According to HSE06, Ca₂MgMoO₆ (P2₁/c, #14) has a high-frequency dielectric constant ε∞ of 4.20, an optical refractive index of 2.05, a birefringence Δn of 0.031, an electronic zero-frequency reflectivity R(0) of 0.119 and an electronic polarisability of 14.2 Å³ per formula unit.